Calculated properties

PBEsol on HSE06 geometries predicts that the (Sc(Al)–V(Al)) defect complex in wurtzite aluminium nitride (charge -1, spin 1, about Cs symmetry, nucleus: Al with 4 N at 1.87 to 1.89 Å, 1.87 Å from the atom with the most spin, mean of 2 alike) has a quadrupole coupling eQVzz/h of ²⁷Al of 3.03 MHz and a net spin on the atom (in its Voronoi cell) of 0.000 electrons.

DD-PBE0 on HSE06 geometries predicts that a substitutional Bi impurity at the Al site in alpha-Al2O3 (charge -1, spin 1/2, about C3 symmetry, nucleus: Al with 6 O at 1.91 to 1.93 Å, 3.12 Å from the atom with the most spin) has a quadrupole coupling eQVzz/h of ²⁷Al of 1.89 MHz and a net spin on the atom (in its Voronoi cell) of 0.000 electrons.